Computed values

Within r2SCAN, rutile-type TaO$_2$ is found to have a DOS at the Fermi level (SOC included) of 0.38 per eV per atom and an E$_{coh}$ (SOC) of 7.20 eV atom⁻¹.

Hf$_2$S$_3$ [Cc, #9] was studied in r2SCAN, where its DOS at the Fermi level (SOC included) equals 0.42 per eV per atom and its E$_{coh}$ (SOC) equals 5.93 eV atom⁻¹.

Within r2SCAN+rVV10, Sr$_2$IrGe [R3m, #160] is found to have a DOS at the Fermi level (SOC included) of 0.73 per eV per atom.

MnP-type WP [Pnma, #62] was studied in r2SCAN, where its DOS at the Fermi level (SOC included) equals 0.38 per eV per atom and its E$_{coh}$ (SOC) equals 5.86 eV atom⁻¹.

Within r2SCAN+rVV10, YTe$_2$ [P4/nmm, #129] is found to have a DOS at the Fermi level (SOC included) of 0.16 per eV per atom.

Within r2SCAN, WNi$_6$Ga [P4/mmm, #123] is found to have a DOS at the Fermi level (SOC included) of 0.76 per eV per atom.

BaAu$_3$In$_3$ [Pmmn, #59] was studied in r2SCAN, where its DOS at the Fermi level (SOC included) equals 0.39 per eV per atom.

CuGeAsTe [R3m, #160] was studied in r2SCAN+rVV10, where its DOS at the Fermi level (SOC included) equals 0.25 per eV per atom.